gas-phase dissociative ionization e⁻ + SiCl2(OSiMe3) → SiCl2 + OSiMe3⁺ (rearranged) + 2 e⁻; B2GP-PLYP-D3(BJ)//ωB97X-D3(BJ) (remark: not checked against measurements); thermochemical threshold energy at 0 K: 9.92 eV
aqueous equilibrium [MoO3(OH)]⁻ + C2H2O4 ⇌ [MoO2(C2O4)(OH)(H2O)]⁻, ligand, in any protonation state: oxalate; DLPNO-CCSD(T)/CBS//B3LYP-D4 plus ωB97M-V/SMD solvation with no outer waters (remark: not checked against measurements, and ωB97M-V/SMD's mean absolute error on binding constants is 8.1 log units); log10 of the equilibrium constant at 25 °C: 7.2
low-density amorphous InGaZnO₄ (5.53 g/cm³), In atom (bonded to 5 O; 3.47 Å from the defect) at interstitial H (charge -1; as H on metal; nearest metals Ga at 1.6 Å, Zn at 2.0 Å, Ga at 2.6 Å, Zn at 3.1 Å and In at 3.2 Å); r2SCAN (remark: such values missed their lab check, which had only other elements; a learned potential made the glass; usually not the lowest form at this charge); quadrupole coupling C_Q of ¹¹⁵In: -210 MHz; field-gradient asymmetry η: 0.33
neutral Nb atom interacting with a neutral Cd atom in vacuum, most stable electronic state found, E = 0 for the dissociated atoms; scalar-relativistic r2SCAN (remark: not checked against measurements); interaction energy (1.3 Å apart): 62.28 eV; interaction energy (1.4 Å apart): 42.05 eV; interaction energy (1.5 Å apart): 28.49 eV; interaction energy (1.6 Å apart): 19.33 eV; interaction energy (1.8 Å apart): 8.800 eV; interaction energy (2 Å apart): 3.750 eV
otherwise H-covered Si(001)-2×1, reaction SiH4(g) → SiH3* + H* (dissociative adsorption; SiH3 goes to the Ge atom and H to the Si atom) at the two atoms of one dimer (bare Si and bare Ge), 2.36 nm² cell; ωB97M-V//r2SCAN+rVV10 with a CCSD(T) cluster correction (remark: r2SCAN+rVV10 missed its lab check on barriers); activation barrier (from the adsorbed state): 0.40 eV; transition-state energy (relative to the separated reactants): 0.07 eV; reverse barrier: 2.27 eV; overall barrier (largest rise from any state to a later one): 0.40 eV
Er-doped zinc-blende GaN (33.3% of cations replaced), zero pressure, one Ga₃₂Er₁₆N₄₈ SQS; PBEsol (remark: not checked against measurements); lattice constant a: 4.722 Å
α-cristobalite SiO₂(101) surface with 4.9 single silanol groups per nm², O atom (in C9H17HfN2O3; bonded to O and C; accepting an H bond from O) of the adsorbed product of the step O-Hf(C5H5)(NMe2)2* + O3 → O-Hf(C5H5)(NMe2)(NMeCH2-OOOH)* (earlier: HfCp(NMe2)3 binds at O-H and loses NMe2 as HNMe2), adsorbed at an areal density of 0.61/nm²; PBEsol ΔSCF on r2SCAN+rVV10 geometries (remark: not checked against measurements; the product may have lower forms; less sure, as electrons probably drifted into a level that the hole pulls down); core-level O 1s binding-energy shift (relative to O bonded to O in gaseous O3): -2.56 eV
C (Fd-3m), Ga on C's site, net spin 2 μB at charge +1 and 1 μB at charge 0; HISS (remark: the carrier changes its orbital on the way; from an extrapolated curve; such barriers missed their lab check, and real ones can be far lower); classical capture barrier from the configuration-coordinate curves (hole capture at charge 0): 0.00 eV
O_1 on clean GaN(101̄0); transition-state theory on r2SCAN+rVV10 (remark: this method missed its lab check on barriers; the search for paths was incomplete); rate per path of hopping in the second easiest direction (25 °C): 1.1e-08 s⁻¹; rate per path of hopping in the second easiest direction (100 °C): 0.00020 s⁻¹; rate per path of hopping in the second easiest direction (250 °C): 15 s⁻¹; rate per path of hopping in the second easiest direction (400 °C): 7400 s⁻¹
corundum (Al₂O₃), Fe on the Al site, charge -2, spin 3/2, about C3 symmetry, nucleus: O with 3 Al at 1.77 to 1.87 Å and 1 Fe at 2.02 Å, 2.02 Å from the atom with the most spin, mean of 3 alike; HSE06; net p spin on the atom (in its PAW sphere): 0.009 electrons
antipolar o-HfO₂ (211) film (Pbca, freestanding, 5 cation layers thick), hkl in the 10.0 × 5.2 × 5.0 Å cell setting, 4 H₂O/89 Å² adsorbed on each face; LDA on r2SCAN+rVV10 geometries (remark: not checked against measurements; sensitive to the arrangement of H); magnitude of the difference between its faces' vacuum levels: 0.20 eV
one Zr atom on free-standing monolayer h-BN with a divacancy, where it lands, in a periodic sheet of 70 atoms; HSE06+rVV10 on r2SCAN+rVV10 geometries; highest filled level relative to the vacuum (on the atom's side): -3.76 eV; lowest empty level relative to the vacuum (on the atom's side): -2.41 eV
missing gallium atom with added H near the interface of amorphous Al₂O₃ on amorphous InGaZnO₄, 2.2 angstroms inside the InGaZnO₄ (amorphous) from interface 1; r2SCAN (remark: one site in one model; an unsure charge correction; the passivant doesn't stay bonded at the defect; includes a wider rearrangement of the stack; not checked against measurements); passivation reaction energy (negative if exothermic) exchanging atoms with H2 molecules (Fermi level at mid-gap of amorphous InGaZnO4): -2.13 eV
amorphous MoO₃ surface bearing 4.1 OH groups per square nanometer, a model of the native oxide on Mo metal, reaction O-H* + butanal → O-(butanal·H)*, A = 1.46 nm² per cell; r2SCAN+rVV10 (remark: not checked against measurements; one patch of a glass that a learned potential made); reaction energy (from the separated reactants to the adsorbed products, with the surface annealed): -1.21 eV
a-Ta₂O₅ slab with 4.7 surface OH per nm², trimethoxy(propyl)silane adsorbed, lateral cell area 1.27 nm², under 10 Pa of gas; transition-state theory on optB88-vdW//r2SCAN+rVV10 (remark: not checked against measurements; one patch of a glass that a learned potential made; the slab has a lower form); log10 of the equilibrium fractional coverage by the intact molecule, ignoring reactions (250 °C): -2.0
an antiparallel bilayer of HfSe2 in AbC AcB stacking, under a vertical pressure of 4 GPa, sites lettered from the bottom, anions in capitals; optB86b-vdW (remark: not checked against measurements); electrostatic potential step (vacuum above minus below): 105.0 mV; interlayer shear mode of rigid layers: 19.5 cm-1; interlayer breathing mode of rigid layers: 45.3 cm-1; mean electrostatic potential at the upper layer's atoms minus the lower's: 83.9 mV